At the r²SCAN level, hexagonal CaLaZn$_{10}$ intermetallic (space group P6/mmm, hexagonal) shows a density of 6.59 g/cm³, an energy above competing phases of 8 meV/atom, a cohesive energy of 2.03 eV/atom and a states at Fermi level of 0.36 per eV per atom.

According to r2SCAN+rVV10, hexagonal sodium magnesium oxide (Na$_6$MgO$_4$) (space group P6$_3$mc, hexagonal) has a density of 2.64 g/cm³, an energy above competing phases of 15 meV/atom and a cohesive energy of 3.49 eV/atom.

According to r2SCAN+rVV10, Li5Sr2Al5 (space group P-6m2) has a density of 2.19 g/cm³, an energy above competing phases of 3 meV/atom, a cohesive energy of 2.77 eV/atom and a states at Fermi level of 0.29 per eV per atom.

According to r²SCAN, CaCd2P2 (space group P-3m1) has a density of 4.85 g/cm³, an energy above competing phases of -102 meV/atom and a cohesive energy of 2.93 eV/atom. As measured, CaCd2P2 (P-3m1) has a density of 4.87 g/cm³ (CaAl2Si2 type, X-ray density, X-ray diffraction).

According to r²SCAN, rhombohedral platinum lead telluride (Pt$_3$Pb$_2$Te$_2$) (space group R$\bar{3}$m, rhombohedral) has a density of 12.44 g/cm³, an energy above competing phases of 108 meV/atom, a cohesive energy of 4.16 eV/atom and a states at Fermi level of 0.42 per eV per atom.

According to r²SCAN, tetragonal La2 O10 Rb1 Ta1 Ti2 (space group P4mm, tetragonal) has a density of 5.84 g/cm³, an energy above competing phases of 24 meV/atom and a cohesive energy of 6.77 eV/atom.

At the r2SCAN+rVV10 level, rhombohedral sodium neodymium bromide (Na$_3$NdBr$_6$) (space group R3, rhombohedral) shows a density of 3.72 g/cm³ and an energy above competing phases of 35 meV/atom.

According to r²SCAN, BiMg2O4 (space group C2/m) has a density of 5.93 g/cm³, an energy above competing phases of 135 meV/atom and a cohesive energy of 4.48 eV/atom.

According to r²SCAN, orthorhombic C1 N2 Ti3 (space group Immm, orthorhombic) has a density of 5.25 g/cm³, an energy above competing phases of -1 meV/atom, a cohesive energy of 6.86 eV/atom and a states at Fermi level of 0.36 per eV per atom.

According to r2SCAN+rVV10, wurtz-stannite Ag$_2$CdGeS$_4$ has a density of 4.86 g/cm³, an energy above competing phases of -9 meV/atom and a cohesive energy of 3.43 eV/atom. Experimentally, Ag2CdGeS4 (Pmn21) has a density of 4.8334 g/cm³ (orthorhombic, Pmn2_1, X-ray density).

According to r²SCAN, rhombohedral Al1 B2 Bi1 O6 (space group R$\bar{3}$, rhombohedral) has a density of 5.76 g/cm³, an energy above competing phases of 3 meV/atom and a cohesive energy of 6.01 eV/atom.

According to r²SCAN, Dy3Al4 (space group Immm) has a density of 6.22 g/cm³, an energy above competing phases of 36 meV/atom and a states at Fermi level of 0.48 per eV per atom.

At the r²SCAN level, tetragonal strontium zinc fluoride (Sr$_2$ZnF$_2$) (space group I4/mmm, tetragonal) shows a density of 4.06 g/cm³, an energy above competing phases of 115 meV/atom, a cohesive energy of 3.87 eV/atom and a states at Fermi level of 0.40 per eV per atom.

According to r²SCAN, tetragonal ScMn$_2$Ga$_5$ intermetallic (space group I4/mmm, tetragonal) has a density of 6.73 g/cm³, an energy above competing phases of 6 meV/atom, a cohesive energy of 3.45 eV/atom and a states at Fermi level of 0.30 per eV per atom.

According to r2SCAN+rVV10, Co2Si (space group Pnma) has a density of 7.80 g/cm³, an energy above competing phases of 3 meV/atom, a cohesive energy of 5.27 eV/atom and a states at Fermi level of 0.48 per eV per atom. In experiments on Co2Si (Pnma), the density is 7.42 g/cm³ (α (orthorhombic)).

According to r2SCAN+rVV10, AgCd2InS4 (space group Pmn21) has a density of 4.85 g/cm³, an energy above competing phases of 4 meV/atom and a cohesive energy of 3.27 eV/atom.